First-principles data

crystal	space group	case	theory	remark	result
Al$_2$PAs	C2/m	V$_{P}^{0}$ defect, 32-atom cell, chemical potentials of the pure elements	r²SCAN+SOC	doubtful: it includes the strain energy of another functional's geometry	energy of formation 2.0 eV
LiNbO$_2$	P6$_3$/mmc	Ni$_{Nb}$ defect, substituted fraction x = 1/8	hybrid DFT (HSE06)	doubtful: it includes the strain energy of another functional's geometry	energy of substitution 4.0 eV
Ga$_4$BNP$_4$(010)	Cm	7.2 Å thin film	DFT (r2SCAN)	-	E$_{vac}$ − E$_{VBM}$ 5.4 eV
Ta$_4$WMo	-	thin (110)-oriented layer, thickness of about 9 Å, with substitution of the outermost W by Ti	DFT (r2SCAN)	-	workfunction 4.8 eV
RuIr$_3$	I4/mmm	Co$_{Ru}$ defect, substituted fraction x = 1/8	hybrid DFT (HSE06)	doubtful	energy of substitution -0.2 eV
Mn$_6$Co$_5$Pt	Immm	-	DFT (PBEsol)	-	B$_0$ 217 GPa
Ta$_2$CuAl$_5$	P4/mmm	V$_{Cu}^{0}$ defect, 32-atom cell, chemical potentials of the pure elements	r²SCAN+SOC	-	energy of formation 1.6 eV
Sc3Rh	Pnma	-	PET-OMAD-S (machine-learned potential)	-	average volume per atom 21 Å^3/atom